Q: What does r²SCAN+rVV10 give for a rearranged form of amorphous InGaZnO4 with OH, after replacing 0.9 OH per nm² by Cl (1.16 nm² cell) (remark: one patch of a glass that a learned potential made)?
A: The ⟨q_Bader⟩ before modification, surface In sites taking up 1 added Cl is 1.98 e, the post-modification mean Bader charge of surface In bound to 1 added Cl is 1.93 e, the initial mean bond distance to back-bonded O neighbors, intact bonds, for surface In that takes up 1 added Cl is 2.209 angstrom and the final mean length of surviving In–O back bonds at surface In coordinated by 1 added Cl is 2.215 angstrom.

Task: estimate the r²SCAN+rVV10 result for the HfO2 (001) facet (monoclinic, aminated, bridging NH2 density 3.8 nm⁻², bridging OH density 3.8 nm⁻²) after an areal HCl uptake of 5.7 nm⁻² (A = 1.05 nm² per surface cell) (remark: a rebuilt layer, which a real surface needn't reach; the starting surface has a lower form).
Answer: ⟨q_Bader⟩ before modification, surface N sites taking up 1 added H -1.33 e, post-modification mean Bader charge of surface N bound to 1 added H -1.16 e, initial mean bond distance to back-bonded Hf neighbors, intact bonds, for surface N that takes up 1 added H 2.200 angstrom and final mean length of surviving N–Hf back bonds at surface N coordinated by 1 added H 2.354 angstrom